DFT results

With r2SCAN+rVV10, we obtain for WF6 adsorbed on amorphous Si3N4 with 4.3×10¹⁴ cm⁻² NH2 and 4.3×10¹⁴ cm⁻² NH (1.16 nm² cell) (remark: one patch of a glass that a learned potential made; the adsorbed molecule has a nearly broken bond; the slab has a lower form) a minimum F(molecule)–Si(surface) distance of 1.81 angstrom, a minimum W(molecule)–N(surface) distance of 2.18 angstrom, a minimum F(molecule)–H(surface) distance of 2.08 angstrom, a maximum W-F bond elongation upon adsorption of 23 % and an adsorbate net charge from Bader analysis of -0.63 e.